Computed values

the NiPuC2 (010) surface (space group Amm2) (9.0 Å film) was studied in PBEsol+SOC, where its electron work function equals 3.9 eV.
the SnZr2 (001) surface (space group Pnma) (4.6 Å film) was studied in r2SCAN, where its electron work function equals 4.2 eV.
Within PBEsol, a (001) film of YS (about 11 Å thick, with Mn for the outermost Y) is found to have an electron work function of 4.3 eV.
the CuRbFCl2 (100) surface (space group I4/mcm) (7.3 Å film) was studied in r2SCAN+D4, where its electron work function equals 6.3 eV.